DFT results

the reaction Ru(cyclo[CH2CHCHCHCHCH])* → Ru* + cyclo[CH2CHCHCHCHCH]* on Ru(0001) precovered with 9.8 O per nm² (supercell area of 1.02 nm²) was studied in rev-vdW-DF2 (remark: this method missed its lab check on clean surfaces' barriers; the barrier may be too high, as the path starts above the reactants' lowest state; the layer rearranges into a higher form than its reference, and a lower one may exist; DFT didn't follow the whole path), where its activation energy (E$_a$) relative to the adsorbed reactant state equals 2.76 eV.
the surface reaction MoCl$_4$_ads → MoCl$_3$_ads + Cl_ads on Mo(110) with 8.0 × 10¹⁴ cm⁻² of preadsorbed Cl (supercell area of 1.12 nm²) was studied in optB88-vdW//rev-vdW-DF2 (remark: the same calculation in rev-vdW-DF2 missed its lab check on clean surfaces' barriers; the layer rearranges into a higher form than its reference, and a lower one may exist; an adsorbed state may be short-lived; the barrier may be far too high, as the path may not begin at the reactant's lowest pose), where its activation energy (E$_a$) relative to the adsorbed reactant state equals 0.48 eV.